First-principles data

AlN(0001) with 3 F per 4 outermost Al atoms, top Al atom (originally bonded to 3 N and 3 F) carrying 1 HCOO (the surface has 1 F fewer), in-plane supercell area: 1.33 nm2 by r2SCAN+rVV10 (remark: the polar slab has an unscreened field) → Bader charge on Al 2.53 e, Q_Bader(ligands, total) -0.86 e, outward displacement Δz of the aluminum atom -0.15 angstrom, shortest bond length between the Al atom and the surface 1.89 angstrom, no. of Al-surface bonds left 3
6-coordinate surface site on α-AlF3(01-12), top Al atom (originally bonded to 6 F) carrying 3 Br (the surface has 3 F fewer), in-plane supercell area: 1.92 nm2 by r2SCAN+rVV10 (remark: a state may be metastable) → Bader charge on Al 2.54 e, Q_Bader(ligands, total) -2.27 e, outward displacement Δz of the aluminum atom 0.95 angstrom, shortest bond length between the Al atom and the surface 1.85 angstrom, no. of Al-surface bonds left 3